Within r²SCAN+rVV10, the etch step (*Si)2(*SiCl)Si• + Cl2(g) → (*Si)2(*SiCl)SiCl + Cl(g) (the dangling bond taking Cl from Cl2) on Si(100)-(2×1), with one Cl on each dimer atom (1.18 nm² cell) is found to have a Si-Cl distance at the transition state (a bond that the reaction forms) of 2.72 Å, a Cl-Cl distance at the transition state (a bond that the reaction breaks) of 2.13 Å and a lower bound on the transition state's imaginary frequency of 449 cm-1.